[PET-OMAD-S (machine-learned potential)] W11Ru (Immm) (remark: without LO-TO splitting): highest optical phonon frequency at Γ = 198 cm⁻¹
[LDA] TaIr (Pm-3m) (remark: without LO-TO splitting): highest optical phonon frequency at Γ = 71 cm⁻¹
[PET-OMAD-S (machine-learned potential)] La3Au2 (P4/mbm) (remark: without LO-TO splitting): highest optical phonon frequency at Γ = 104 cm⁻¹
[SevenNet-l3i5 (machine-learned potential)] Nb3Cr (P4/mmm) (remark: without LO-TO splitting): highest optical phonon frequency at Γ = 247 cm⁻¹